First-principles data

When orthorhombic silicon monoselenide (Cmc2₁, #36) is calculated with r2SCAN+rVV10, the magnetic moment is 0.00 μ_B/atom.
We ran DFT (r2SCAN) on orthorhombic Tc₃MoTa₃ (Cmmm, #65) and found that its magnetic moment is 0.00 μ_B/atom.
When orthorhombic TaSc₄N₅ (Immm, #71) is calculated with DFT (r2SCAN), the magnetic moment is 0.00 μ_B/atom.
We ran DFT (r2SCAN) on tetragonal SnAl₄Sb₂Se (I-42m, #121) and found that its magnetic moment is 0.00 μ_B/atom.
When Y2ZnS4 (Fd-3m) is calculated with r2SCAN+rVV10, the magnetic moment is 0.00 μ_B/atom.
When tetragonal AlCd₄LiAs₄ (P-42m, #111) is calculated with DFT (r2SCAN), the magnetic moment is 0.00 μ_B/atom.
When trigonal MnYAsO₆ (P312, #149) is calculated with DFT (r2SCAN), the magnetic moment is 0.00 μ_B/atom.
When tetragonal Nb₃Hg₂Sr₂O₁₀ (I4/mmm, #139) is calculated with r2SCAN+rVV10, the magnetic moment is 0.00 μ_B/atom.